Simulation summary

Formula; Case; Functional; Remark; Result
Si(100)-(2×1), with one H on each dimer atom; "etch step (*Si)SiBr3 → *SiBr + SiBr2(g) (SiBr2 leaving; once the site has reacted with 2 HBr), 1.18 nm² cell"; rev-vdW-DF2//r2SCAN+rVV10; "r2SCAN+rVV10 missed its lab check on barriers; may include the relief of strain in an etched pit; the saddle may be that of another motion"; energy barrier for the back reaction from the adsorbed product complex 0.15 eV
3C-silicon carbide; Nb_C, q = +3, Nb relaxed into a vacancy–Nb_i-like complex, phonon–electron scattering omitted, n_def = 1 × 10^20 cm^-3; r2SCAN + T-matrix and Boltzmann transport; "this method missed its lab check on dopants that give free carriers; the defect's scattering is probably a little low; may not be converged in the phonon mesh"; "lattice thermal conductivity at 300 K with a boundary scattering length of 20 nm 23.4 W m-1 K-1; lattice thermal conductivity at 300 K with a boundary scattering length of 100 nm 41.4 W m-1 K-1; lattice thermal conductivity at 300 K with a boundary scattering length of 1000 nm 62.5 W m-1 K-1"
amorphous In-Ga-Zn-O (In:Ga:Zn = 1:2:1); "O atom (bonded to 2 Ga and 1 Zn; to 3 Ga without the defect; 2.60 Å from the defect) at an O vacancy holding one H (charge -1; as H on metal; the missing O was bonded to 3 Ga; nearest metals Ga at 1.4 Å, Zn at 2.0 Å, Ga at 2.3 Å, Zn at 3.0 Å and Ga at 3.2 Å)"; HSE06 on r2SCAN geometries; "such values missed their lab check; a learned potential made the glass; metals trap two of the electrons, and in HSE06 such forms are almost never as stable as charge +1"; ¹⁷O quadrupolar coupling constant C_Q 4.59 MHz
HCl on m-HfO2(-111) bearing 2.3 singly coordinated OH, 2.3 bridging OH and 2.3 molecular H2O per nm²; coverage 0.76 per nm², reacted: split into Cl (on Hf) and H (on O), 1 Cl-H bond opened; HSE06-D3//r2SCAN+rVV10; "not checked against measurements; other products may be lower"; energy of reactive adsorption from the gas phase, negative for exothermic adsorption -1.78 eV